1. Y2OIBr (C2/m, #12): r²SCAN-L (remark: doubtful: it includes the strain energy of another functional's geometry) ΔH_mix relative to Y2OBr2 (C2/m) and Y2OI2 (C2/m) -2.261 meV/atom